Ru (0001), bare, reaction Ru(tmm)(CO)3 → C7H5O3Ru* + H* (by C-H scission; Ru(tmm)(CO)3 = tricarbonyl(trimethylenemethane)ruthenium) at a full inhibitor layer of butanal (bound by butanal → C4H7O* + ½ H2; 3.8 per nm²), less one molecule per cell,, supercell area 1.57 nm², p_gas = 10 Pa by transition-state theory on r²SCAN+rVV10 (remark: not checked against measurements; an unconfirmed saddle; assumes that the H is carried off; the inhibitors move aside, over an unknown barrier; with estimated vibrations) → log10 of the net rate per site in s⁻¹, ignoring competing reactions (150 °C) 2.6, log10 of the net rate per site in s⁻¹, ignoring competing reactions (250 °C) 1.9, log10 of the net rate per site in s⁻¹, ignoring competing reactions (350 °C) 1.4
wz-Al₀.₇₅Sc₀.₂₅N with a cation-site Ga concentration of 8.33%, (0001) epitaxial film, biaxial strain of +1%, alloy modelled by one Al₃₂Sc₁₂Ga₄N₄₈ SQS, spatially uniform P reversal passing through hexagonal BN-like layers by r²SCAN+rVV10 (remark: not checked against measurements) → switching barrier 240.8 meV per formula unit, energy of the reversed state relative to the start, with the dopants left in place 5.0 meV per formula unit
interstitial Cl in amorphous In-Ga-Zn-O with an In:Ga:Zn atomic ratio of 3:2:1, site where it sits as a chloride ion in charge state -1, Cl bonded to Ga at 2.33 Å and In at 2.79 Å, EF at the CBM, relative to ½Cl₂ by DFT-r2SCAN (remark: a learned potential made the glass; not checked against measurements; one site in one model) → formation energy (charge -1) -1.13 eV
glassy InGaZnO₄, In atom (bonded to 5 O and 1 H; to 6 O without the defect; 2.21 Å from the defect) at an O vacancy holding one H (charge +1; as H on metal; the missing O was bonded to 3 In and 1 Zn; nearest metals In at 2.1 Å, In at 2.3 Å, In at 2.4 Å, Zn at 2.4 Å and Zn at 3.0 Å) by LAK on r²SCAN geometries (remark: such values missed their lab check, which had only other elements; a learned potential made the glass) → quadrupole coupling C_Q of ¹¹⁵In 209 MHz
the reaction Al(N(CH3)2)2F* → Al(N(CH3)2)F* + N(CH3)2* on Al-terminated RuAl(100) by optB88-vdW//rev-vdW-DF2 (remark: the same calculation in rev-vdW-DF2 missed its lab check) → activation barrier from the adsorbed reactant 1.27 eV, energy of the transition state relative to the gas-phase reactant -2.21 eV
OH⁻ attack on a Ga(OH)₂(H₂O)-SbH₂ cluster representing GaSb with Ga–Sb bond rupture in aqueous medium, 3 extra explicit H2O, [etchant] = 1 M, hydrolysis pathway by LC-ωPBE-D3(BJ)/SMD//B3LYP-D4 (remark: this method missed its lab check; the metal has fewer neighbors than in many solids, so may react far more easily than its film; the metal may hold too few waters; ωB97M-V's barriers on metals are below measured ones) → Gibbs energy barrier at 25 °C (largest rise from the reactants or any minimum reached first) 78.7 kJ/mol, log10 of the Eyring rate per bond in s⁻¹ (25 °C, 1 mol/L of etchant) -1.0
gas-phase dissociative ionization e⁻ + Si(tBu)F2 → Si(tBu)F⁺ + F + 2 e⁻ by ωB97M-V//ωB97X-D3(BJ) (remark: not checked against measurements) → thermochemical threshold energy at 0 K 13.10 eV
the gas-phase dissociation GeMe(OH) → Ge(OH) + CH3 by ωB97M-V//ωB97X-D3(BJ) (remark: not checked against measurements) → bond dissociation energy at 0 K 2.78 eV